DFT results

Cr1 O25 Si11 (space group C2, No. 5) by r²SCAN => volume per atom 15.2 Å³ per atom
Sr2CaWO6 (space group P21/c) by r²SCAN => B_0 127 GPa